{"compound": "In", "system": "(110) film, about 10 Å thick, with Au for the outermost In", "method": "GGA-PBE", "theoretical band-gap energy [eV]": 0.00}
{"compound": "Mg", "space_group": "R-3m", "measured": "Mg (phase not stated): band gap 0 eV (a metal, no gap)", "method": "LDA (VWN)", "theoretical band-gap energy [eV]": 0.00}